Task: estimate the r²SCAN result for Zn3Bi2 in Pn-3m, No. 224 (on the lattice of Zn3Sb2).
Answer: average nearest-neighbor distance ⟨dNN⟩ 2.719 Å and mean Bi-site bond distance (CN = 6) 2.719 Å

Task: estimate the GGA-PBE result for Cs2Ge2Br3I3 in Pmmm, No. 47 (at 0.5 GPa).
Answer: calculated band gap 0.46 eV

Task: estimate the CHGNet 0.3.0 (machine-learned potential) result for a sheet of TaS2 (-0.8% biaxial strain in its plane).
Answer: energy difference ΔE with respect to the unstrained lattice 1.261 meV atom⁻¹ and mean in-plane stress (σxx + σyy)/2 (negative in compression) -0.748 N/m

Q: What does vdW-DF-C09 give for Ti3Fe3Sn2 in P-6m2, No. 187 (on the lattice of Mn3Fe3Sn2)?
A: The net magnetic moment μ is 0.34 μB per atom.